Computed values

With r2SCAN, we obtain for VRh$_{6}$Pt (P4/mmm) an electrons per atom (filled shells, V 3d) of 3.7, a band centre from the Fermi level (filled shells, V 3d) of -2.29 eV, an electrons per atom (filled shells, Rh 4d) of 8.2, a band centre from the Fermi level (filled shells, Rh 4d) of -3.05 eV, an electrons per atom (filled shells, Pt 5d) of 8.8 and a band centre from the Fermi level (filled shells, Pt 5d) of -3.84 eV.
With r2SCAN, we obtain for Ti6GeSi2 (P-62m) an electrons per atom (filled shells, Ti 3d) of 3.0, a band centre from the Fermi level (filled shells, Ti 3d) of -1.40 eV, an electrons per atom (filled shells, Ge 4s) of 1.3, a band centre from the Fermi level (filled shells, Ge 4s) of -9.24 eV, an electrons per atom (filled shells, Ge 4p) of 3.3 and a band centre from the Fermi level (filled shells, Ge 4p) of -3.05 eV.
With r2SCAN, we obtain for CePaN$_{2}$Te (I4mm) an electrons per atom (filled shells, Pa 5f) of 1.6, a band centre from the valence band top (filled shells, Pa 5f) of -3.07 eV, an electrons per atom (filled shells, N 2p) of 3.7, a band centre from the valence band top (filled shells, N 2p) of -3.80 eV, an electrons per atom (filled shells, Te 5s) of 1.7 and a band centre from the valence band top (filled shells, Te 5s) of -11.62 eV.
Calculations on RbKPbF6 (P-31c) with r2SCAN yield an electrons per atom (filled shells, Rb 4p) of 6.0, a band centre from the valence band top (filled shells, Rb 4p) of -6.14 eV, an electrons per atom (filled shells, K 3p) of 6.0, a band centre from the valence band top (filled shells, K 3p) of -8.90 eV, an electrons per atom (filled shells, Pb 6s) of 0.8 and a band centre from the valence band top (filled shells, Pb 6s) of -5.22 eV.
With r2SCAN, we obtain for Ca$_{2}$AgZn$_{16}$ (R3m) an electrons per atom (filled shells, Ag 4d) of 9.9, a band centre from the Fermi level (filled shells, Ag 4d) of -5.35 eV, an electrons per atom (filled shells, Zn 3d) of 10 and a band centre from the Fermi level (filled shells, Zn 3d) of -7.76 eV.
Calculations on Ag2InGaTe2Se2 (C2) with r²SCAN+rVV10 yield an electrons per atom (filled shells, Se 4p) of 4.6 and a band centre from the valence band top (filled shells, Se 4p) of -2.97 eV.
With r2SCAN, we obtain for ZrPdCuGa (F$\bar{4}$3m) an electrons per atom (filled shells, Zr 4d) of 3.1, a band centre from the Fermi level (filled shells, Zr 4d) of -2.60 eV, an electrons per atom (filled shells, Pd 4d) of 9.2, a band centre from the Fermi level (filled shells, Pd 4d) of -3.76 eV, an electrons per atom (filled shells, Cu 3d) of 9.7 and a band centre from the Fermi level (filled shells, Cu 3d) of -3.27 eV.
Calculations on C3H4N3ORbS3 (P-1) with r²SCAN+rVV10 yield an electrons per atom (filled shells, Rb 4p) of 6.0, a band centre from the valence band top (filled shells, Rb 4p) of -9.57 eV, an electrons per atom (filled shells, C 2p) of 2.1, a band centre from the valence band top (filled shells, C 2p) of -6.59 eV, an electrons per atom (filled shells, O 2p) of 5.0 and a band centre from the valence band top (filled shells, O 2p) of -4.61 eV.
With r2SCAN, we obtain for Tl$_{2}$GaF$_{8}$ (C2/m) an electrons per atom (filled shells, Tl 6s) of 0.9, a band centre from the Fermi level (filled shells, Tl 6s) of -5.71 eV, an electrons per atom (filled shells, Tl 6p) of 0.5, a band centre from the Fermi level (filled shells, Tl 6p) of -5.78 eV, an electrons per atom (filled shells, Ga 4s) of 0.4 and a band centre from the Fermi level (filled shells, Ga 4s) of -8.32 eV.
With r2SCAN, we obtain for YPdSi (Pmmn) an electrons per atom (filled shells, Y 4d) of 2.1, a band centre from the Fermi level (filled shells, Y 4d) of -2.75 eV, an electrons per atom (filled shells, Pd 4d) of 9.2, a band centre from the Fermi level (filled shells, Pd 4d) of -3.76 eV, an electrons per atom (filled shells, Si 3p) of 3.1 and a band centre from the Fermi level (filled shells, Si 3p) of -2.98 eV.
Calculations on Ba$_{5}$In$_{2}$Al$_{3}$Sn (P$\bar{6}$m2) with r2SCAN yield an electrons per atom (filled shells, Ba 5p) of 6.0, a band centre from the Fermi level (filled shells, Ba 5p) of -14.11 eV, an electrons per atom (filled shells, In 5s) of 1.4, a band centre from the Fermi level (filled shells, In 5s) of -5.13 eV, an electrons per atom (filled shells, In 5p) of 2.8 and a band centre from the Fermi level (filled shells, In 5p) of -1.71 eV.
Calculations on Sr$_{2}$MnPt$_{7}$P$_{3}$ (I$\bar{4}$m2) with r2SCAN yield an electrons per atom (filled shells, Mn 3d) of 5.4, a band centre from the Fermi level (filled shells, Mn 3d) of -3.06 eV, an electrons per atom (filled shells, Pt 5d) of 9.0, a band centre from the Fermi level (filled shells, Pt 5d) of -3.61 eV, an electrons per atom (filled shells, P 3p) of 3.8 and a band centre from the Fermi level (filled shells, P 3p) of -4.65 eV.